DFT results

At the PET-OMat-S (machine-learned potential) level, trigonal LaLuS3 in P3m1, no. 156 shows a ΔE_f of -2.02 eV atom⁻¹. According to PET-OMat-S+D3(BJ) (machine-learned potential), trigonal Bi3Te2Se in P3m1, no. 156 has a ΔE_f of -0.22 eV atom⁻¹. At the GGA-PBEsol level, half-Heusler ThPtSn shows a ΔE_f of -1.06 eV atom⁻¹. At the PBE+U level, tetragonal MnZn2SiO5 in P4/nmm, no. 129 shows a ΔE_f of -2.23 eV atom⁻¹. According to TPSS, orthorhombic HFeO2 in Pmn21, no. 31 (remark: doubtful: it includes the strain energy of another functional's geometry) has a ΔE_f of -1.07 eV atom⁻¹. Measurements on HFeO2 (goethite, Pnma) find a formation enthalpy of -558.98 kJ/mol (298 K). At the MACE-MPA-0 (machine-learned potential) level, cubic dicobalt phosphide in Fm-3m, no. 225 shows a ΔE_f of -0.56 eV atom⁻¹. As measured, Co2P (Pnma) has a formation enthalpy of -196 kJ/mol (298 K). According to GGA-PBEsol, orthorhombic NbTiSi4 in Amm2, no. 38 has a ΔE_f of -0.59 eV atom⁻¹. According to PBE+D3(BJ), monoclinic In2SeS in Cm, no. 8 (Cm ordered phase, 50% dissimilar pairs) has a ΔE_f of -0.53 eV atom⁻¹. At the GGA-PBEsol level, ilmenite-type SnTiO3 in R-3 shows a ΔE_f of -2.44 eV atom⁻¹. According to SevenNet-0 (machine-learned potential), cubic nickel germanide in P213, no. 198 has a ΔE_f of -0.20 eV atom⁻¹. According to PBE+U, olivine MgNiSiO4 has a ΔE_f of -2.67 eV atom⁻¹. According to DFT-LDA, monoclinic GeSi11 in Cm, no. 8 (remark: doubtful: it includes the strain energy of another functional's geometry) has a ΔE_f of 0.02 eV atom⁻¹. According to GGA-PBEsol, AlSb in F-43m has a ΔE_f of -0.12 eV atom⁻¹. In experiments on it, the formation enthalpy is -12.034 kcal/mol, or -0.26092 eV/atom (298 K). According to DFT-LDA, monoclinic HfMo3N4 in C2/m, no. 12 (remark: doubtful: it includes the strain energy of another functional's geometry) has a ΔE_f of -1.10 eV atom⁻¹. According to PET-OMat-S (machine-learned potential), W3ReS8 in P-6m2 (remark: doubtful: it includes the strain energy of another functional's geometry) has a ΔE_f of -0.66 eV atom⁻¹. According to GGA-PBE, Zr3Si3N8 in R-3m (remark: doubtful) has a ΔE_f of -0.91 eV atom⁻¹.